HF attack on a Si(OH)₂F-OSi(OH)₃ cluster representing SiO₂ with Si–O bond rupture in aqueous medium, associative attack at 1 molar etchant, with 4 more water molecules included explicitly / r2SCAN-D4/SMD//B3LYP-D4 (remark: this method missed its lab check) / Gibbs energy barrier at 25 °C (largest rise from the reactants or any minimum reached first) 34.4 kJ/mol / log10 of the Eyring rate per bond in s⁻¹ (25 °C, 1 mol/L of etchant) 6.8
aqueous cleavage of the Si-Ge bond of SiH2-Ge on an edge of a ten-atom cage cut from silicon and capped with H, as on a (100) face, with Si elsewhere (a cluster model of SiGe) by HF2⁻, associative attack at 1 molar etchant, with 3 more water molecules included explicitly / r2SCAN-D4/SMD//B3LYP-D4 (remark: this method missed its lab check; rough, as its top isn't a saddle; ωB97M-V's barriers for Ge and SiGe are far above those from measured etch rates) / Gibbs energy barrier at 25 °C (largest rise from the reactants or any minimum reached first) 74.5 kJ/mol / log10 of the Eyring rate per bond in s⁻¹ (25 °C, 1 mol/L of etchant) -0.3
aqueous cleavage of the Si-Si bond of Si(OSiH3)(SiH3)(OH)-SiH3 (a cluster model of silicon with oxygen) by F⁻, 3 additional explicit waters, etchant concentration 1 mol/L, associative mechanism, alternative to the lowest-energy path located / DLPNO-CCSD(T)/CBS//B3LYP-D4 plus ωB97M-V/SMD solvation (remark: this method missed its lab check; rough, as a constrained structure stands in for a saddle) / Gibbs energy barrier at 25 °C (largest rise from the reactants or any minimum reached first) 53.0 kJ/mol
the aqueous cleavage of the Nb-O bond of NbO(OH)2-ONbO(OH)2 (a cluster model of Nb2O5) by HF with H3O⁺, 3 further explicit waters, etchant at 1 mol/L, its parts already together, a path on which the metal first binds the new group / PBE0-D3(BJ)/SMD//B3LYP-D4 (remark: this method missed its lab check; the metal has fewer neighbors than in many solids, so may react far more easily than its film; the metal may hold too few waters; ωB97M-V's barriers on metals are below measured ones; forms with a further bridge, which can be much lower, were left out) / Gibbs energy barrier at 25 °C (largest rise from the reactants or any minimum reached first) 33.8 kJ/mol / log10 of the Eyring rate per bond in s⁻¹ (25 °C, 1 mol/L of preassociated etchant) 6.9